Calculated properties

We ran LAK on r2SCAN geometries on an O atom (bonded to 3 In and 1 Ga; 2.68 Å from the defect) at an O vacancy holding one H (charge -1; as H on metal; the missing O was bonded to 2 In, 1 Ga and 1 Zn; nearest metals In at 1.9 Å, Ga at 1.9 Å, Zn at 2.0 Å, In at 2.7 Å and Ga at 3.6 Å) in a-InGaZnO4 model prepared by cooling at 270 K/ps (remark: such values missed their lab check; a learned potential made the glass; it may ionize in a larger cell; metals trap two of the electrons, and in HSE06 such forms are almost never as stable as charge +1) and found that its quadrupole coupling C_Q of ¹⁷O is 2.92 MHz.